Calculated properties

Compound; Symmetry; Method; Energy of formation [eV/atom]
PbSnS2; P21/c; HSE06+D3; -0.6
CaO4Ti2; Cmcm, No. 63; HSE06 hybrid DFT; -3.1
Ni3SiV2; P63/mmc, No. 194; r2SCAN meta-GGA; -0.4
BiBr4Cu; P4122, No. 91; r2SCAN meta-GGA; -0.7